Crystal & Symmetry & Case & Method & Surface energy γ [J/m²] \\
\hline
Fe6AlSn & P4/mmm & (211) surface & r²SCAN & 2.01 \\
cubic TiLa$_{3}$O & Pm-3m, no. 221 & (100)-oriented surface & PBEsol & 0.93 \\
Zr7Co3 & P63mc & (30-31) surface, no spin & r²SCAN & 1.87 \\
CaTi2O5 & Pbam & (130) surface & r²SCAN & 1.15 \\